Simulation summary

According to rev-vdW-DF2, MoO2(NH3)Cl* → MoO2(NH3)* + Cl* on the Mo/N-terminated β-Mo2N(001) surface (remark: the barrier may be too low, as DFT didn't follow the whole path) has a transition-state Mo–Cl bond length for the bond being broken of 3.59 Å, an imaginary frequency of the transition state (magnitude, rigid slab) of 52 cm-1, a q_Bader(ads) at the TS of -1.15 e and a ΔZPE‡ (forward) of -0.02 eV. According to rev-vdW-DF2, the dissociation of adsorbed MoOCl into adsorbed MoO and Cl on Mo(111) has a transition-state Mo–Cl bond length for the bond being broken of 3.17 Å, an imaginary frequency of the transition state (magnitude, rigid slab) of 67 cm-1, a q_Bader(ads) at the TS of -1.16 e and a ΔZPE‡ (forward) of -0.02 eV.